Within r2SCAN ΔSCF on HSE06 geometries, a Si atom (bonded to 2 O at 1.62 to 1.63 Å, 1 N at 1.72 Å and 1 Si at 2.43 Å; 1.2 Å from the defect's centre; 0.2 Å into the amorphous Si3N4 from the interface) at an O vacancy (charge 0; 0.3 Å into the amorphous Si3N4 from the interface) in a stack of SiO2 on Si3N4 (remark: atoms' shifts narrowly missed their lab check; one small model of the interface; the frozen core made Si's shifts 12% too large in test molecules) is found to have a ΔBE (Si 2p, same atom, with defect minus without) of -0.79 eV.